compound	symmetry	system	theory	remark	result
cubic NZr	-	arsenic incorporated on the nitrogen sublattice (AsN), 1 of 16 replaced	PBEsol	-	electronic DOS in a window of about ±0.4 eV centered on the Fermi energy 0.321 states/eV per atom
orthorhombic Cd3SSeTe	Imm2, No. 44	(010) face, 8.8 Å slab	HSE06@PBE	-	VBM depth below vacuum 5.9 eV
trigonal CdMnTe2	P3m1, No. 156	(11-20) face, 9.0 Å slab	PBE	not the ground state	maximum atom-resolved spin moment 4.710 μB
Sb2Te3	R-3m	sheet, 3 layers	PBE+D3(BJ)	-	mean distance to the closest neighbouring atom 3.030 angstrom; separation of the outermost nuclei along the surface normal 27.42 angstrom; average interlayer distance d 10.03 angstrom
monoclinic Cd2ClP3	C2/c, No. 15	-	r²SCAN+rVV10	doubtful: it includes the strain energy of another functional's geometry	enthalpy of formation -0.5 eV/atom
trigonal C2Si3Sn	P321, No. 150	-	LDA	-	m_e* 0.41 m_0
trigonal As2Be2Ca	P-3m1, No. 164	-	HSE06	-	calculated largest energy gap near the Fermi level 1.287 eV; calculated energy separation between the highest filled and lowest empty states 1.287 eV
orthorhombic IrNiSi2	Pmc2_1, No. 26	(010) face, 6.0 Å slab	PBE	-	mean distance to the closest neighbouring atom 2.300 angstrom; film thickness measured between the outermost atomic centers 4.872 angstrom; shortest interatomic contact 2.300 angstrom
trigonal Hf3SSe5	P3m1, No. 156	neutral selenium vacancy (VSe) (site 4 of 5), 36-atom simulation cell	r²SCAN+rVV10	doubtful: the moment doesn't fit the electron count, so bands are partly filled on this k-mesh	net spin magnetisation per cell 1.762 μB; maximum atom-resolved spin moment 0.171 μB
tetragonal AgAl	I4_1/amd, No. 141	(001) face, 8.4 Å slab	PET-OMat-S (machine-learned potential)	-	specific surface energy 0.9 J/m^2
alpha-GaGeTe	-	2D form, 2L	LDA	-	VBM depth below vacuum 4.7 eV
monoclinic As4Eu3P2Zn6	C2/m, No. 12	-	PBEsol	-	calculated VBM–CBM gap 0.0 eV
hexagonal Au2Ga2In	P6_3/mmc, No. 194	-	r2SCAN	-	electronic DOS in a window of about ±0.4 eV centered on the Fermi energy 0.324 states/eV per atom
monoclinic O4SiSn	C2, No. 5	-	PBE	-	m_e* 0.67 m_0
NbWS3Se	P3m1	neutral W vacancy, 24-atom cell, from the pure elements	r2SCAN	doubtful: it includes the strain energy of another functional's geometry	formation energy 5.3 eV
MgZnO2	P3m1	(11-20) surface, 4.9 Å film	r2SCAN	-	electron affinity (EA) 3.1 eV
orthorhombic GeNiTi	Pnma, No. 62	(001) face, 14.1 Å slab	vdW-DF-C09	doubtful: it includes the strain energy of another functional's geometry	specific surface energy 2.9 J/m^2
cubic CCdSc3	Pm-3m, No. 221	-	SevenNet-l3i5 (machine-learned potential)	-	volume per atom 19 Å^3/atom
rhombohedral CdFeO2	R-3m, No. 166	neutral cadmium-on-iron antisite defect (CdFe), 28-atom simulation cell	PBE	-	average outward relaxation of the first-neighbor shell around the defect 0.179 angstrom; maximum atomic displacement in the host lattice 0.338 angstrom
rhombohedral Al5As3PSb	R3m, No. 160	selenium incorporated on the arsenic sublattice (SeAs) (site 3 of 3), 1 of 12 replaced	PBE	-	a 4.104 angstrom; lattice parameter c 49.95 angstrom; ⟨d_NN⟩ (dopant site, 4-fold coordination) 2.587 angstrom; change in cell volume per atom 0.210 %
rhombohedral O3ZnZr	R3c, No. 161	-	PBEsol	without LO-TO splitting	highest-frequency Γ mode without LO–TO splitting 728 1/cm
Ru2Si	Pnma	(001) surface, 14.8 Å film	PBEsol	-	electron work function 4.7 eV
trigonal C2Si2Ti3V	P3m1, No. 156	neutral titanium vacancy (Vac_{Ti}) (site 2 of 3), 32-atom simulation cell	r²SCAN+D3(BJ)-ATM	-	electronic DOS in a window of about ±0.4 eV centered on the Fermi energy 0.443 states/eV per atom
rock-salt TlBr	Fm-3m	(001) surface, 16.9 Å film	SevenNet-l3i5 (machine-learned potential)	-	specific surface energy 0.1 J/m^2